First-principles data

## Sc3CoIn2 (P4/mmm), (110) surface, 6.7 Å film
r²SCAN results
net magnetic moment: 0.1 μB/atom

## ordered PtS₀.₇₅Te₁.₂₅ (P3m1), bromine substitutional on tellurium (BrTe) (site 2 of 5), substitution level 1/20
r²SCAN+D3(BJ) results
substitution energy: 0.4 eV

## Ti₂GaC (R3m), silicon substitutional on carbon (SiC), substitution level 1/7
r²SCAN results
substitution energy: 3.4 eV

## TiNiGe₂(100) slab (P4/nmm), d_slab = 11.0 Å
r²SCAN results
surface energy: 1.7 J/m2

## MgTi5N6 (C2/m)
HSE results
density of states within about 0.4 eV of the Fermi level: 0.259 states/eV per atom

## tantalum hemicarbide (P3̄1m)
r²SCAN+SOC results
remark: doubtful: it includes the strain energy of another functional's geometry
formation energy: -0.7 eV/atom
experimental value: Ta2C (α, hexagonal, P-3m1): formation enthalpy = -197.6 kJ/mol (298 K)

## YV2Al4 (I4/mmm), neutral V vacancy, 28-atom cell, from the pure elements
r²SCAN results
remark: doubtful: the cells may be in different spin or electronic states, so their differences needn't come from the stated change
formation energy: 1.6 eV

## Zr₂TiSi₂ (P4/mbm), scandium substitutional on titanium (ScTi), substitution level 1/6
r²SCAN results
density of states within about 0.4 eV of the Fermi level: 0.803 states/eV per atom

## Ca₄Au₆In₂Al₇Ga (I4̄2m)
GGA-PBEsol results
volume: 20 Å³/atom

## LaSc₂Al₂(100) slab (P4/mbm), d_slab = 8.5 Å
GGA-PBEsol results
work function: 4.0 eV

## W₅MoN₆ (P3m1), neutral nitrogen monovacancy (VN) (site 2 of 6), 48-site supercell, all Δμ = 0 relative to the elemental phases
r²SCAN+SOC results
remark: doubtful: it includes the strain energy of another functional's geometry
formation energy: 1.6 eV

## Y₂O₂BrI (P4mm), neutral iodine antisite on the bromine site (IBr), 48-site supercell, all Δμ = 0 relative to the elemental phases
r²SCAN+D3(BJ) results
formation energy: 0.6 eV

## Sc2TiNbGe2 (P-4m2), Ta substituting for Sc, 1 in 8
r²SCAN+SOC results
substitution energy: 1.2 eV

## Ti₅O₂, (001) thin film, thickness of about 8 Å, with substitution of the outermost Ti by V
HISS results
calculated band gap: 0.0 eV

## Li₂Nb₂Se₃S (P3m1)
r²SCAN results
mean electron effective mass: 0.56 m_e

## In₂TeMoO₈(010) slab (Cmmm), d_slab = 10.4 Å
r²SCAN+D3(BJ)-ATM results
ionization energy: 5.4 eV